Calculated properties

With PBEsol, we obtain for ThCo9Si2 (I41/amd) a lattice constant a of 9.595 Å and a lattice constant c of 6.194 Å.
With r²SCAN, we obtain for the Hg<sub>Al</sub> defect (site 1 of 2) in Zr<sub>2</sub>Al<sub>4</sub>C<sub>5</sub> (C2/m) (substituted fraction x = 1/12) a lattice constant a of 5.823 Å, a lattice constant b of 3.362 Å, a lattice constant c of 14.01 Å, a mean distance from the doped site to its 4 nearest neighbours of 2.266 Å and a change in volume per atom of 2.770 %.
Calculations on baryte (barium sulfate) with r²SCAN yield a lattice constant a of 8.905 Å, a lattice constant b of 5.455 Å and a lattice constant c of 7.176 Å. In experiments on it, a = 8.88 Å (oP24, on the paper's own axes).
Calculations on the Sb<sub>Cu</sub> defect in CuBa<sub>2</sub>O<sub>3</sub> (Immm) (substituted fraction x = 1/5) with r²SCAN yield a lattice constant a of 3.815 Å, a lattice constant b of 4.245 Å, a lattice constant c of 13.06 Å, a mean distance from the doped site to its 4 nearest neighbours of 2.048 Å and a change in volume per atom of 3.540 %.
With HSE06, we obtain for the S<sub>I</sub> defect in Sr<sub>2</sub>OI<sub>2</sub> (Ibam) (substituted fraction x = 1/12) a lattice constant a of 7.567 Å, a lattice constant b of 12.94 Å, a lattice constant c of 6.496 Å, a mean distance from the doped site to its 10 nearest neighbours of 3.641 Å and a change in volume per atom of -1.748 %.
Calculations on GaInB<sub>2</sub>As<sub>4</sub> (P1) with HSE06 yield a lattice constant a of 3.707 Å, a lattice constant b of 6.439 Å, a lattice constant c of 6.682 Å, a density of 5.566 g/cm³, a mean distance to the nearest neighbour of 2.200 Å and a shortest distance between two atoms of 2.078 Å.
With r²SCAN, we obtain for the Ga<sub>Au</sub> defect in purple plague (AuAl<sub>2</sub>) (Fm-3m) (dopant: Ga, 7.69%) a lattice constant a of 6.010 Å, a mean distance from the doped site to its 8 nearest neighbours of 2.634 Å and a change in volume per atom of -0.051 %.
With r²SCAN, we obtain for the P<sub>N</sub> defect (site 2 of 2) in beta-ditantalum nitride (substituted fraction x = 1/9) a lattice constant a of 5.358 Å, a lattice constant c of 4.971 Å, a mean distance from the doped site to its 6 nearest neighbours of 2.350 Å and a change in volume per atom of 3.396 %.